* Au4Pt (No. 87): r2SCAN computed bandgap 0.00 eV
* TiCu2Se3 (No. 12): PBEsol lowest optical-branch frequency at the BZ center (negative for an imaginary mode) 48.14 cm-1
* HfZn2O4 (No. 12): PBEsol atomic volume 12.7 A^3/atom
* AlGa6N7 (No. 119): r2SCAN atomic volume 11.2 A^3/atom
* Zn2ScSbO6 (No. 146), +3.6% strain along the [0001] axis, no transverse cell relaxation: r2SCAN εs 22.7
* Au2Mo3V3 (No. 155): PBEsol Debye temperature derived from elastic moduli 357.2 K
* Si2Te3 (No. 166): rev-vdW-DF2 DOS near EF (about ±0.2 eV) 0.484 states/eV per atom
* YLa3Sb4 (No. 65): r2SCAN lattice constant a 9.159 Å, cell length b 12.95 Å, unit-cell edge length c 4.583 Å, theoretical density 6.065 g/cc, average nearest-neighbor distance ⟨dNN⟩ 3.210 Å
* ZrVBr6 (P-31m), at 4.5 GPa: LDA maximum local spin moment 2.054 Bohr magnetons
* SnCoMg2 (No. 194): HSE06 atomic volume 17.8 A^3/atom
* PbZrBa2O6 (No. 225), +1% strain along the [111] axis, no transverse cell relaxation: PBEsol εs 55.6
* AgSnGaF6 (P312), on the lattice of NaSnGaF6: r2SCAN lowest optical-branch frequency at the BZ center (negative for an imaginary mode) -85.96 cm-1, average high-frequency dielectric constant 3.005, directionally averaged long-wavelength refractive index 1.733, refractive index difference ne − no 0.004
* PdMg2Sr (No. 160): PBEsol directionally averaged resistivity–mean free path product 13.30 10⁻¹⁶ Ω m², basal-plane ρλ 11.77 10⁻¹⁶ Ω m², ρλ figure of merit for c-axis transport 17.98 10⁻¹⁶ Ω m², νH 0.325, polycrystalline longitudinal elastic wave velocity vl 3.754 km/s, transverse wave speed cT in a polycrystalline solid 1.914 km/s
* ZrGeO4 (No. 31): PBEsol formation enthalpy -2.53 eV/atom
* Ag4Mg2Sr5Ba (No. 139): r2SCAN formation enthalpy -0.16 eV/atom
* Al2GaInN3P (No. 6): LDA atomic volume 13.6 A^3/atom